Simulation summary

compound & case & functional & remark & result \\
\hline
amorphous oxide with a metal composition of In:Ga:Zn = 4:2:3 & O atom (bonded to 2 In, 1 Ga and 1 Zn; 4.00 Å from the defect) at an O vacancy holding two H (charge +2; as one H on metal and a hydroxyl; the missing O was bonded to 3 In; nearest metals In at 2.1 Å, In at 2.5 Å, Zn at 2.8 Å, In at 2.9 Å and Zn at 3.4 Å) & r2SCAN & such values missed their lab check; a learned potential made the glass & quadrupole coupling C_Q of ¹⁷O -2.73 MHz; field-gradient asymmetry η 0.37 \\
amorphous InGaO_x (In/Ga = 1/1) & O atom (bonded to 2 In; 3.74 Å from the defect) at an O vacancy holding one H (charge +1; as H on metal; the missing O was bonded to 3 In; nearest metals In at 2.0 Å, In at 2.1 Å, In at 2.5 Å, Ga at 3.2 Å and In at 3.5 Å) & r2SCAN & such values missed their lab check; a learned potential made the glass & quadrupole coupling C_Q of ¹⁷O 5.78 MHz; field-gradient asymmetry η 0.60 \\
a-InGaZnO$_4$ (cooling rate 270 K/ps) & O atom (bonded to 1 In, 1 Ga and 2 Zn; 3.67 Å from the defect) at an O vacancy (charge 0; the missing O was bonded to 1 In and 2 Zn; nearest metals Zn at 1.7 Å, Zn at 1.7 Å, In at 2.5 Å, Ga at 3.6 Å and Zn at 3.6 Å) & LAK on r2SCAN geometries & such values missed their lab check; a learned potential made the glass & quadrupole coupling C_Q of ¹⁷O 1.52 MHz \\
amorphous In-Ga oxide (In:Ga = 1:5) & O atom (bonded to 1 In and 2 Ga; 2.83 Å from the defect) at an O vacancy holding one H (charge -1; as H on metal; the missing O was bonded to 3 Ga; nearest metals Ga at 1.6 Å, In at 1.8 Å, Ga at 2.1 Å, Ga at 3.1 Å and Ga at 3.4 Å) & HSE06 on r2SCAN geometries & such values missed their lab check; a learned potential made the glass; metals trap two of the electrons, and in HSE06 such forms are almost never as stable as charge +1 & quadrupole coupling C_Q of ¹⁷O -6.36 MHz \\
amorphous GaZnO_x (Ga/Zn = 5/1) & O atom (bonded to 3 Ga; to 4 Ga without the defect; 3.36 Å from the defect) at interstitial H (charge +1; as a hydroxyl; nearest metals Ga at 2.3 Å, Ga at 2.4 Å, Ga at 2.5 Å, Ga at 2.5 Å and Ga at 3.1 Å) & LAK on r2SCAN geometries & such values missed their lab check; a learned potential made the glass & quadrupole coupling C_Q of ¹⁷O 3.84 MHz \\
amorphous In-Zn oxide (In:Zn = 5:1) & O atom (bonded to 3 In at 2.04 to 2.10 Å), defect-free, quenched sample 2 & r2SCAN with semicore states & such values missed their lab check; a learned potential made the glass; the sign means little, as η is near 1 & quadrupole coupling C_Q of ¹⁷O 4.72 MHz \\
amorphous oxide with a metal composition of In:Ga:Zn = 5:1:6 & O atom (bonded to 1 In and 3 Zn; 3.90 Å from the defect) at an O vacancy holding one H (charge -1; as H on metal; the missing O was bonded to 4 In; nearest metals In at 1.7 Å, In at 2.2 Å, In at 2.3 Å, In at 2.6 Å and In at 3.7 Å) & r2SCAN & such values missed their lab check; a learned potential made the glass; it may ionize in a larger cell; metals trap two of the electrons, and in HSE06 such forms are almost never as stable as charge +1; the sign means little, as η is near 1 & quadrupole coupling C_Q of ¹⁷O -1.99 MHz; field-gradient asymmetry η 1 \\
amorphous InGaO_x (In/Ga = 1/2) & O atom (bonded to 2 In and 2 Ga; 2.59 Å from the defect) at interstitial H (charge -1; as a hydroxyl; nearest metals Ga at 2.3 Å, Ga at 2.6 Å, Ga at 2.7 Å, In at 2.8 Å and Ga at 3.1 Å) & LAK on r2SCAN geometries & such values missed their lab check; a learned potential made the glass; metals trap two of the electrons, and in HSE06 such forms are almost never as stable as charge +1; includes a lasting rearrangement of the glass & quadrupole coupling C_Q of ¹⁷O -3.56 MHz \\
amorphous In-Ga-Zn oxide (In:Ga:Zn = 1:3:6) & O atom (neighbours Zn at 1.88 Å (which has 3 O), Zn at 1.97 Å (4 O), Zn at 1.99 Å (4 O), In at 2.25 Å (6 O); 3.62 Å from the defect) at an O vacancy holding one H (charge -1; as H on metal; the missing O was bonded to 1 In and 2 Zn; nearest metals Zn at 1.8 Å, In at 2.1 Å, Zn at 2.8 Å, Zn at 2.8 Å and Zn at 3.0 Å) & LAK on r2SCAN geometries & such values missed their lab check; a learned potential made the glass; it may ionize in a larger cell; metals trap two of the electrons, and in HSE06 such forms are almost never as stable as charge +1 & quadrupole coupling C_Q of ¹⁷O -1.51 MHz; field-gradient asymmetry η 0.86 \\
amorphous oxide with a metal composition of In:Ga:Zn = 1:4:1 & O atom (bonded to 2 Ga and 2 Zn; 3.61 Å from the defect) at interstitial H (charge -1; as H on metal; nearest metals Ga at 1.6 Å, Ga at 2.9 Å, Ga at 3.1 Å, In at 3.2 Å and In at 3.2 Å) & LAK on r2SCAN geometries & such values missed their lab check; a learned potential made the glass; usually not the lowest form at this charge; includes a lasting rearrangement of the glass & quadrupole coupling C_Q of ¹⁷O -2.39 MHz \\
amorphous InZnO_x (In/Zn = 2/1) & O atom (bonded to 4 In; 3.04 Å from the defect) (the lower in coupling of 2 such) at an O vacancy holding two H (charge +2; as one H on metal and a hydroxyl; the missing O was bonded to 4 In; nearest metals In at 2.1 Å, In at 2.2 Å, In at 2.7 Å, In at 3.1 Å and In at 3.5 Å) & HSE06 on r2SCAN geometries & such values missed their lab check; a learned potential made the glass & quadrupole coupling C_Q of ¹⁷O -2.49 MHz \\
amorphous In-Ga-Zn oxide (In:Ga:Zn = 3:1:2) & O atom (bonded to 2 In, 1 Ga and 1 Zn; 3.30 Å from the defect) at an O vacancy (charge +2; the missing O was bonded to 1 In, 2 Ga and 1 Zn; nearest metals Zn at 2.0 Å, In at 2.1 Å, Ga at 2.2 Å, Ga at 2.3 Å and In at 3.7 Å) & HSE06 on r2SCAN geometries & such values missed their lab check; a learned potential made the glass; includes a lasting rearrangement of the glass & quadrupole coupling C_Q of ¹⁷O -1.84 MHz \\
amorphous In-Ga-Zn oxide (In:Ga:Zn = 1:3:2) & O atom (bonded to 2 Ga and 1 Zn; 3.95 Å from the defect) at an O vacancy holding one H (charge -1; as H on metal; the missing O was bonded to 3 Ga; nearest metals Ga at 1.4 Å, In at 2.1 Å, Zn at 2.4 Å, Ga at 3.3 Å and Ga at 3.4 Å) & r2SCAN & such values missed their lab check; a learned potential made the glass; metals trap two of the electrons, and in HSE06 such forms are almost never as stable as charge +1 & quadrupole coupling C_Q of ¹⁷O 4.80 MHz; field-gradient asymmetry η 0.54 \\
amorphous oxide with a metal composition of In:Ga:Zn = 1:1:4 & O atom (bonded to 1 In, 1 Ga and 1 Zn; 3.25 Å from the defect) at interstitial H (charge -1; as a hydroxyl; nearest metals Zn at 2.4 Å, Zn at 2.4 Å, Ga at 3.1 Å, In at 3.4 Å and Ga at 3.4 Å) & HSE06 on r2SCAN geometries & such values missed their lab check; a learned potential made the glass; metals trap two of the electrons, and in HSE06 such forms are almost never as stable as charge +1 & quadrupole coupling C_Q of ¹⁷O 4.75 MHz \\
amorphous oxide with a metal composition of In:Ga:Zn = 1:2:1 & O atom (bonded to 1 In and 3 Ga; 3.73 Å from the defect) at an O vacancy (charge 0; the missing O was bonded to 1 In and 2 Ga; nearest metals In at 1.6 Å, Ga at 1.7 Å, Ga at 2.1 Å, Ga at 3.5 Å and Ga at 3.7 Å) & r2SCAN & such values missed their lab check; a learned potential made the glass & quadrupole coupling C_Q of ¹⁷O -2.44 MHz; field-gradient asymmetry η 0.67 \\
amorphous GaZnO_x (Ga/Zn = 1/2) & O atom (bonded to 2 Ga and 2 Zn; 2.78 Å from the defect) at an O vacancy holding two H (charge +2; as one H on metal and a hydroxyl; the missing O was bonded to 2 Ga and 1 Zn; nearest metals Ga at 1.8 Å, Ga at 1.9 Å, Zn at 2.3 Å, Zn at 2.7 Å and Zn at 3.6 Å) & r2SCAN & such values missed their lab check; a learned potential made the glass & quadrupole coupling C_Q of ¹⁷O -3.52 MHz; field-gradient asymmetry η 0.40 \\